Calculated properties

crystal & system & method & remark & result \\
\hline
amorphous InGaZnO$_{4}$ quenched at 3 K/ps & O atom (bonded to 2 Ga and 1 Zn; to 2 Ga and 2 Zn without the defect; 2.65 Å from the defect) at an O vacancy holding one H (charge -1; as H on metal; the missing O was bonded to 2 In, 1 Ga and 1 Zn; nearest metals In at 1.3 Å, In at 2.1 Å, Ga at 2.3 Å, Zn at 2.7 Å and Ga at 3.4 Å) & LAK on r2SCAN geometries & such values missed their lab check; a learned potential made the glass; metals trap two of the electrons, and in HSE06 such forms are almost never as stable as charge +1 & quadrupole coupling C_Q of ¹⁷O 4.48 MHz \\
amorphous indium-zinc oxide (2:1 In:Zn) & O atom (bonded to 2 In and 2 Zn; 2.71 Å from the defect) at interstitial H (charge -1; as H on metal; nearest metals Zn at 1.6 Å, Zn at 1.7 Å, In at 3.0 Å, Zn at 3.3 Å and In at 3.4 Å) & HSE06 on r2SCAN geometries & such values missed their lab check; a learned potential made the glass; usually not the lowest form at this charge & quadrupole coupling C_Q of ¹⁷O 1.20 MHz \\
amorphous mixed oxide of indium, gallium and zinc in the atomic proportions 2:3:1 & O atom (bonded to 1 In and 2 Ga; to 3 Ga without the defect; 2.52 Å from the defect) at interstitial H (charge -1; as H on metal; nearest metals Ga at 1.5 Å, Ga at 1.9 Å, Ga at 3.1 Å, Ga at 3.6 Å and In at 3.8 Å) & LAK on r2SCAN geometries & such values missed their lab check; a learned potential made the glass; usually not the lowest form at this charge; includes a lasting rearrangement of the glass & quadrupole coupling C_Q of ¹⁷O 2.63 MHz \\
amorphous In-Ga-Zn oxide (In:Ga:Zn = 4:2:3) & O atom (bonded to 4 In; to 3 In without the defect; 3.90 Å from the defect) at an O vacancy holding one H (charge -1; as H on metal; the missing O was bonded to 2 In and 2 Ga; nearest metals In at 1.5 Å, Zn at 1.7 Å, In at 2.3 Å, Ga at 2.8 Å and Ga at 3.7 Å) & HSE06 on r2SCAN geometries & such values missed their lab check; a learned potential made the glass; metals trap two of the electrons, and in HSE06 such forms are almost never as stable as charge +1; the sign means little, as η is near 1 & quadrupole coupling C_Q of ¹⁷O 2.74 MHz \\
amorphous mixed oxide of indium, gallium and zinc in the atomic proportions 1:2:1 & O atom (bonded to 1 In, 1 Ga and 1 Zn; to 2 In, 1 Ga and 1 Zn without the defect; 3.75 Å from the defect) at an O vacancy (charge 0; the missing O was bonded to 1 In and 2 Ga; nearest metals In at 1.6 Å, Ga at 1.7 Å, Ga at 2.9 Å, In at 3.1 Å and Zn at 3.4 Å) & HSE06 on r2SCAN geometries & such values missed their lab check; a learned potential made the glass; includes a lasting rearrangement of the glass; the sign means little, as η is near 1 & quadrupole coupling C_Q of ¹⁷O 2.56 MHz \\
amorphous mixed oxide of indium, gallium and zinc in the atomic proportions 5:1:3 & O atom (bonded to 4 In; 3.46 Å from the defect) at an O vacancy (charge 0; the missing O was bonded to 2 In, 1 Ga and 1 Zn; nearest metals Ga at 1.8 Å, In at 2.1 Å, In at 2.1 Å, Zn at 2.5 Å and Ga at 3.5 Å) & LAK on r2SCAN geometries & such values missed their lab check; a learned potential made the glass & quadrupole coupling C_Q of ¹⁷O -2.17 MHz \\
amorphous indium-gallium oxide (3:1 In:Ga) & O atom (bonded to 4 In at 2.07 to 2.30 Å), undefected host, quenched structure no. 1 & r2SCAN with semicore states & such values missed their lab check; a learned potential made the glass & quadrupole coupling C_Q of ¹⁷O 3.25 MHz \\
amorphous indium-zinc oxide (1:3 In:Zn) & O atom (bonded to 1 In and 3 Zn; 3.07 Å from the defect) at an O vacancy (charge 0; the missing O was bonded to 2 In and 2 Zn; nearest metals Zn at 1.6 Å, In at 2.0 Å, Zn at 2.2 Å, In at 2.6 Å and Zn at 2.7 Å) & r2SCAN & such values missed their lab check; a learned potential made the glass; it may ionize in a larger cell & quadrupole coupling C_Q of ¹⁷O 1.03 MHz; field-gradient asymmetry η 0.29 \\
amorphous mixed oxide of indium, gallium and zinc in the atomic proportions 4:1:1 & O atom (bonded to 2 In and 2 Ga; 2.93 Å from the defect) at an O vacancy holding one H (charge -1; as H on metal; the missing O was bonded to 3 In and 1 Zn; nearest metals Ga at 1.7 Å, In at 1.7 Å, In at 2.5 Å, In at 2.9 Å and Zn at 3.2 Å) & HSE06 on r2SCAN geometries & such values missed their lab check; a learned potential made the glass; metals trap two of the electrons, and in HSE06 such forms are almost never as stable as charge +1 & quadrupole coupling C_Q of ¹⁷O 3.38 MHz \\
In$_{2}$O$_{3}$ in the amorphous state & O atom (bonded to 3 In; 3.13 Å from the defect) at an O vacancy (charge 0; the missing O was bonded to 4 In; nearest metals In at 2.0 Å, In at 2.0 Å, In at 2.4 Å, In at 2.7 Å and In at 4.0 Å) & LAK on r2SCAN geometries & such values missed their lab check; a learned potential made the glass; it may ionize in a larger cell & quadrupole coupling C_Q of ¹⁷O 2.48 MHz \\
amorphous mixed oxide of indium, gallium and zinc in the atomic proportions 3:1:1 & O atom (bonded to 3 In and 1 Ga; 3.31 Å from the defect) at interstitial H (charge +1; as a hydroxyl; nearest metals Ga at 2.6 Å, In at 2.6 Å, In at 2.6 Å, In at 3.0 Å and Zn at 3.2 Å) & LAK on r2SCAN geometries & such values missed their lab check; a learned potential made the glass & quadrupole coupling C_Q of ¹⁷O 2.24 MHz \\
amorphous indium-gallium oxide (1:1 In:Ga) & O atom (bonded to 2 In and 1 Ga; 3.74 Å from the defect) at an O vacancy (charge +2; the missing O was bonded to 1 In and 2 Ga; nearest metals Ga at 1.7 Å, Ga at 1.8 Å, In at 2.1 Å, Ga at 3.0 Å and Ga at 3.2 Å) & LAK on r2SCAN geometries & such values missed their lab check; a learned potential made the glass & quadrupole coupling C_Q of ¹⁷O 3.48 MHz \\
Ga$_{2}$O$_{3}$ in the amorphous state & O atom (bonded to 3 Ga; 2.92 Å from the defect) at an O vacancy holding one H (charge -1; as H on metal; the missing O was bonded to 3 Ga; nearest metals Ga at 1.3 Å, Ga at 1.6 Å, Ga at 2.6 Å, Ga at 3.5 Å and Ga at 3.5 Å) & r2SCAN & such values missed their lab check; a learned potential made the glass; metals trap two of the electrons, and in HSE06 such forms are almost never as stable as charge +1 & quadrupole coupling C_Q of ¹⁷O 6.54 MHz; field-gradient asymmetry η 0.19 \\
amorphous gallium-zinc oxide (1:5 Ga:Zn) & O atom (bonded to 1 Ga and 3 Zn; 2.83 Å from the defect) at an O vacancy (charge 0; the missing O was bonded to 1 Ga and 2 Zn; nearest metals Ga at 1.6 Å, Zn at 1.6 Å, Zn at 1.7 Å, Zn at 3.2 Å and Ga at 3.3 Å) & LAK on r2SCAN geometries & such values missed their lab check; a learned potential made the glass & quadrupole coupling C_Q of ¹⁷O -1.53 MHz \\
amorphous mixed oxide of indium, gallium and zinc in the atomic proportions 2:2:1 & O atom (bonded to 4 In; 3.26 Å from the defect) at interstitial H (charge -1; as H on metal; nearest metals In at 1.9 Å, In at 2.0 Å, Ga at 2.6 Å, Ga at 3.1 Å and In at 3.1 Å) & HSE06 on r2SCAN geometries & such values missed their lab check; a learned potential made the glass; usually not the lowest form at this charge & quadrupole coupling C_Q of ¹⁷O 2.70 MHz \\
amorphous Ga-Zn oxide (Ga:Zn = 1:2) & O atom (bonded to 1 Ga and 2 Zn; to 1 Ga and 3 Zn without the defect; 1.64 Å from the defect) at interstitial H (charge -1; as a hydroxyl; nearest metals Ga at 2.3 Å, Ga at 2.5 Å, Ga at 2.6 Å, Zn at 3.1 Å and Zn at 3.1 Å) & HSE06 on r2SCAN geometries & such values missed their lab check; a learned potential made the glass; metals trap two of the electrons, and in HSE06 such forms are almost never as stable as charge +1 & quadrupole coupling C_Q of ¹⁷O 3.39 MHz \\